MgCa3N (space group Pm-3m)
functional: r2SCAN+D3(BJ)
ΔHf: -0.54 eV per atom